DFT results

| crystal | system | functional | remark | result |
|---|---|---|---|---|
| F-43m AlSb containing 2.7×10²⁰ cm⁻³ of C_Al defects (1.56% of Al sites) | periodic dopant array, charge state q = 0, cell fixed to the undoped r2SCAN+rVV10 lattice, no SOC | r2SCAN | not checked against measurements | folding-corrected conduction band slope dE/dk relative to the undoped band's, at the energy one electron per dopant would fill up to 0.89; conduction-band unfolding weight at the nominal Fermi energy for one electron per impurity 74 %; carbon admixture in the conduction band at the level reached if each dopant gave one electron 5.7 %; conduction-band character from the original atom on the dopant site before substitution, at the one-electron-per-dopant Fermi level 0.7 % |
| Ru(0001) (clean) | band of the bend of CH bonded to two C and two Ru (mixed with the bend of CH bonded to two C and Ru; the higher in wavenumber of 2 such; one mode per cell) at the reacting site before the step C5H5* → C5H4* + H* (earlier: Cp is adsorbed alone), simulation cell of 1.0 nm² | r2SCAN+rVV10 | - | contribution of the assigned motion to the band 50 % |